amorphous InGaZnO4, interstitial H (charge 0; as H on metal; nearest metals Zn at 1.7 Å, In at 1.9 Å, Ga at 2.8 Å, Zn at 2.8 Å and In at 2.9 Å) by r²SCAN (remark: not checked against measurements; a learned potential made the glass; the structure isn't a minimum in HSE06; this form is never the stable one in HSE06) → In, Ga and H hyperfine-induced ESR width (SD of the full spectrum about its centre) 15.4 mT, residual In, Ga and H hyperfine-induced ESR width without the dominant nucleus (SD of the full spectrum about its centre) 11.1 mT, spin PR (fraction of the ~170-atom supercell) 0.068